Calculated properties

We ran DFT (LDA) on monoclinic indium antimonide (InSb) [C2/m, No. 12] and found that its electronic DOS in a window of about ±0.2 eV centered on the Fermi energy is 0.585 states/eV per atom and its ⟨v_F⟩ is 10.08 10⁵ m/s.
When rhombohedral SiSn [R3m, No. 160] ([11-20] axis strained uniaxially by -2.25%) is calculated with DFT-PBE, the unit cell dimension c is 53.08 Å, the ρ_calc is 4.421 g/cm3, the mean nearest-neighbour distance is 2.549 Å, the shortest Sn–neighbor distance in the first coordination shell is 2.601 Å, the maximum distance from Sn to its first-shell neighbors is 2.876 Å and the mean lateral strain ε_lat is 0.560 %.
When tetragonal RbNaO [P4/nmm, No. 129] (pressurized to 6 GPa) is calculated with DFT-PBEsol, the a is 4.178 Å, the unit cell dimension c is 6.223 Å, the ρ_calc is 3.804 g/cm3, the mean nearest-neighbour distance is 2.281 Å, the shortest Na–neighbor distance in the first coordination shell is 2.106 Å and the maximum distance from Na to its first-shell neighbors is 2.106 Å.
We ran DFT-PBEsol on cubic GeSn7 [P-43m, No. 215] and found that its average volume per atom is 33 Å³/atom.
We ran PET-OMat-S (machine-learned potential) on 4H diamond (C) [P63/mmc] (+1.6% uniaxial strain along [0001]) and found that its strain energy is 5.331 meV atom⁻¹ and its applied uniaxial stress (σ > 0 for tension) is 18.30 GPa.
When Al6NP2As3 [P3m1] is calculated with GFN1-xTB (tight binding), the average volume per atom is 20 Å³/atom.
When hexagonal gallium bismuthide (GaBi) [P6_3/mmc, No. 194] is calculated with MACE-MPA-0 (machine-learned potential) (remark: doubtful: it relaxed to a cell whose proportions differ from the given one's by over 8%), the formation energy per atom is 0.1 eV atom⁻¹.
We ran GFN1-xTB (tight binding) on monoclinic In2PAs [Cm, No. 8] ([100] axis strained uniaxially by -1%) and found that its average volume per atom is 27 Å³/atom.
When tetragonal Na3Ag2 [P4/mmm, No. 123] (pressurized to 1 GPa) is calculated with DFT-PBEsol, the average volume per atom is 23 Å³/atom.
We ran DFT (r2SCAN) on trigonal TiW2NbCo8 [P3m1, No. 156] (remark: doubtful: it includes the strain energy of another functional's geometry) and found that its formation energy per atom is 0.0 eV atom⁻¹.
Measurements on Co (Fm-3m) find a density of 8.8 g/cm³ (fcc, 298 K) and a = 3.55 Å (fcc, 298 K). When Co [Fm-3m] is calculated with DFT-PBE, the ρ_calc is 9.029 g/cm3, the mean nearest-neighbour distance is 2.484 Å, the a is 3.513 Å and the average Co-site bond length (12 nearest neighbors) is 2.484 Å.
Experimentally, Au (Fm-3m) has a bulk modulus of 180 GPa (fcc). We ran optB88-vdW on gold (Au) and found that its B_0 is 147 GPa.
When AgCrWS4 [P2/m] is calculated with DFT-PBE, the a is 5.696 Å, the cell parameter along the b axis is 3.326 Å, the unit cell dimension c is 7.648 Å, the ρ_calc is 5.463 g/cm3, the mean nearest-neighbour distance is 2.380 Å and the angle between the a and c axes of the conventional cell is 98.16 °.
We ran DFT-PBE on TaNbCN [P3m1] (+1% uniaxial strain along [1-100]) and found that its average volume per atom is 11 Å³/atom.
We ran DFT (r2SCAN) on cubic Sr2HfGeO6 [Fm-3m, No. 225] and found that its average volume per atom is 12 Å³/atom.
When tetragonal CoRuSn4 [P4/mmm, No. 123] is calculated with DFT-PBEsol, the lowest optical-branch frequency at the BZ center (negative for an imaginary mode) is 74.69 cm⁻¹.